defect chalcopyrite CdGa$_{2}$Te$_{4}$ was studied in r²SCAN+rVV10, where its net magnetic moment equals 0.00 μB/atom.
Within r2SCAN, Sr3SiO5 (P4/ncc) is found to have a net magnetic moment of 0.00 μB/atom.
Within r2SCAN, orthorhombic KPbPd (#62) is found to have a net magnetic moment of 0.00 μB/atom.
Within r2SCAN, BaSr2TiO5 (P4/mmm) is found to have a net magnetic moment of 0.00 μB/atom.
Hg2AsCl2 (P21/c) was studied in r2SCAN, where its net magnetic moment equals 0.00 μB/atom.
tetragonal CuHgTi$_{2}$ (#99) was studied in r2SCAN, where its net magnetic moment equals 0.00 μB/atom.
hexagonal GeNi$_{4}$Si (#174) was studied in r2SCAN, where its net magnetic moment equals 0.00 μB/atom.
orthorhombic BaO$_{3}$Ti (#63) was studied in r²SCAN+rVV10, where its net magnetic moment equals 0.00 μB/atom.
tetragonal Cu$_{15}$La$_{16}$NaO$_{16}$S$_{16}$ (#121) was studied in HSE06, where its net magnetic moment equals 0.00 μB/atom.
tetragonal InS$_{3}$Sc (#141) was studied in r2SCAN, where its net magnetic moment equals 0.00 μB/atom.
Within r2SCAN, monoclinic H$_{26}$Mg$_{7}$Sr$_{6}$ (#12) is found to have a net magnetic moment of 0.00 μB/atom.
Within r2SCAN, Rh2Pt3Ga (C2/m) is found to have a net magnetic moment of 0.00 μB/atom.
Within r2SCAN, NaGdCu2P2 (P-3m1) (remark: the magnetic order is undecided) is found to have a net magnetic moment of 1.17 μB/atom.
Within r²SCAN+rVV10, rhombohedral I$_{6}$Li$_{2}$Zr (#148) is found to have a net magnetic moment of 0.00 μB/atom.
rhombohedral CaN$_{2}$Zr (#166) was studied in r2SCAN, where its net magnetic moment equals 0.00 μB/atom.
monoclinic AgF$_{4}$NbO (#5) was studied in r²SCAN+rVV10, where its net magnetic moment equals 0.00 μB/atom.
rhombohedral BaCu (#166) was studied in r2SCAN, where its net magnetic moment equals 0.00 μB/atom.
orthorhombic Ca$_{2}$CdPt$_{2}$ (#71) was studied in r2SCAN, where its net magnetic moment equals 0.00 μB/atom.
Within HSE06+D3, monoclinic Cl$_{2}$S$_{2}$Th (#12) is found to have a net magnetic moment of 0.00 μB/atom.
orthorhombic F$_{7}$HfSc (#65) was studied in r2SCAN, where its net magnetic moment equals 0.00 μB/atom.
trigonal O$_{6}$SbScSn (#149) was studied in r2SCAN, where its net magnetic moment equals 0.00 μB/atom.
rhombohedral FNTi (#166) was studied in r²SCAN+D4, where its net magnetic moment equals 0.00 μB/atom.
Within r2SCAN, monoclinic NiRh$_{2}$Te$_{4}$ (#12) is found to have a net magnetic moment of 0.00 μB/atom.
cubic AuRb (#225) was studied in r2SCAN, where its net magnetic moment equals 0.00 μB/atom.
Within r2SCAN, rhombohedral Cu$_{2}$KScSn$_{2}$ (#166) is found to have a net magnetic moment of 0.00 μB/atom.
SrCoN (P42/mmc) was studied in r²SCAN+rVV10, where its net magnetic moment equals 0.00 μB/atom.
Within r²SCAN+rVV10, tetragonal H$_{5}$Hg$_{2}$Zr$_{3}$ (#129) is found to have a net magnetic moment of 0.00 μB/atom.
Within r²SCAN+rVV10, monoclinic Ba$_{13}$Pd$_{2}$Pt$_{5}$ (#12) is found to have a net magnetic moment of 0.00 μB/atom.
Within r2SCAN, orthorhombic Ni$_{2}$SbTe$_{2}$ (#38) is found to have a net magnetic moment of 0.00 μB/atom.
LaRu3Si2 (P6/mmm) was studied in r2SCAN, where its net magnetic moment equals 0.00 μB/atom.
monoclinic Ba$_{5}$O$_{10}$Ta$_{2}$ (#6) was studied in r2SCAN, where its net magnetic moment equals 0.00 μB/atom.
tetragonal As$_{2}$CaNa$_{2}$Sr (#129) was studied in r²SCAN+rVV10, where its net magnetic moment equals 0.00 μB/atom.